First-principles data

At the r²SCAN+rVV10 level, Sn2Rh3Zr3Li3Si (Imm2) shows a heat of formation of -0.8 eV per atom.

At the r²SCAN level, BaTl4S7 (Pmn21) shows a net spin moment of 0.0 Bohr magnetons per atom.